{"formula": "C₁₃H₁₂N₄O₂S₂", "sg": "P1̄", "xc": "r²SCAN + spin-orbit coupling", "valence spin splitting [meV]": 0.00, "valence spin splitting coefficient α [eV Å]": 0.00, "conduction spin splitting [meV]": 0.00, "conduction spin splitting coefficient α [eV Å]": 0.00}
{"formula": "CaSeF₆", "sg": "R3̄", "xc": "r²SCAN + spin-orbit coupling", "valence spin splitting [meV]": 0.00, "valence spin splitting coefficient α [eV Å]": 0.00, "conduction spin splitting [meV]": 0.00, "conduction spin splitting coefficient α [eV Å]": 0.00}
{"formula": "CsAg2IBr2", "sg": "P21/m", "xc": "r²SCAN + spin-orbit coupling", "valence spin splitting [meV]": 0.00, "valence spin splitting coefficient α [eV Å]": 0.00, "conduction spin splitting [meV]": 0.00, "conduction spin splitting coefficient α [eV Å]": 0.00}
{"formula": "KAs", "sg": "P2₁2₁2₁", "xc": "r²SCAN + spin-orbit coupling", "valence spin splitting [meV]": 3, "valence spin splitting coefficient α [eV Å]": 0.20, "conduction spin splitting [meV]": 0.00, "conduction spin splitting coefficient α [eV Å]": 0.10}
{"formula": "BiGaSe3", "sg": "Ama2", "xc": "r²SCAN + spin-orbit coupling", "valence spin splitting [meV]": 69, "conduction spin splitting [meV]": 17, "conduction spin splitting coefficient α [eV Å]": 0.53}
{"formula": "BaSr2(BO3)2", "sg": "C2/m", "xc": "r²SCAN + spin-orbit coupling", "valence spin splitting [meV]": 0.00, "valence spin splitting coefficient α [eV Å]": 0.00, "conduction spin splitting [meV]": 0.00, "conduction spin splitting coefficient α [eV Å]": 0.00}
{"formula": "C14H21NO3", "sg": "P21", "xc": "r²SCAN + spin-orbit coupling", "valence spin splitting [meV]": 0.00, "conduction spin splitting [meV]": 0.00}
{"formula": "Na4Ti5O12", "sg": "P-3", "xc": "r²SCAN + spin-orbit coupling", "valence spin splitting [meV]": 0.00, "valence spin splitting coefficient α [eV Å]": 0.00, "conduction spin splitting [meV]": 0.00, "conduction spin splitting coefficient α [eV Å]": 0.00}
{"formula": "In2Se5", "sg": "Cc", "xc": "r²SCAN + spin-orbit coupling", "valence spin splitting [meV]": 15, "valence spin splitting coefficient α [eV Å]": 0.36, "conduction spin splitting [meV]": 0.00, "conduction spin splitting coefficient α [eV Å]": 0.07}
{"formula": "GeSeS", "sg": "P2₁/c", "xc": "r²SCAN + spin-orbit coupling", "valence spin splitting [meV]": 0.00, "valence spin splitting coefficient α [eV Å]": 0.00, "conduction spin splitting [meV]": 0.00, "conduction spin splitting coefficient α [eV Å]": 0.00}
{"formula": "C12H13N3O3", "sg": "P-1", "xc": "r²SCAN + spin-orbit coupling", "valence spin splitting [meV]": 0.00, "valence spin splitting coefficient α [eV Å]": 0.00, "conduction spin splitting [meV]": 0.00, "conduction spin splitting coefficient α [eV Å]": 0.00}
{"formula": "Na₂TlLaBr₆", "sg": "R3", "xc": "r²SCAN + spin-orbit coupling", "valence spin splitting [meV]": 11, "valence spin splitting coefficient α [eV Å]": 0.09, "conduction spin splitting [meV]": 27, "conduction spin splitting coefficient α [eV Å]": 0.12}